First-principles data

Crystal	Symmetry	System	Functional	Remark	Result
rutile TiO2	P42/mnm	interstitial H, charge 0, spin 1/2, about C1 symmetry, nucleus: Ti with 6 O at 1.88 to 2.02 Å, 2.83 Å from the atom with the most spin	r²SCAN on HSE06 geometries	hardly checked against measurements for such a metal; much of the isotropic part may be the PAW potential's error; the orbital term is left out, and may be large; in a test radical the isotropic part was over 25% off the all-electron value	isotropic HFCC of titanium-47 2.20 MHz
Si–C cleavage reaction of SiF$_3$-CH$_2$SiH$_3$ (a cluster modeling SiC or SiCO) with HF in water	-	extra explicit waters: 3, etchant: 1 M, mechanism: associative	ωB97M-V/SMD//B3LYP-D4	this method missed its lab check	G(reactant complex) − G(separated reactants) at 25 °C 30.2 kJ mol⁻¹; ΔG$_{TS1}$ referenced to the separate reactants (Si–F bond making and H transfer, T = 25 °C) 39.2 kJ mol⁻¹; ΔG of the adduct intermediate with respect to the separate reactants at 25 °C 14.2 kJ mol⁻¹; Gibbs energy of the second transition state relative to the separated reactants (Si-O forms, Si-C breaks and 2 H transfers, 25 °C) 141.4 kJ/mol; ΔG$_{PC}$ relative to isolated reactants (T = 25 °C) -64.4 kJ mol⁻¹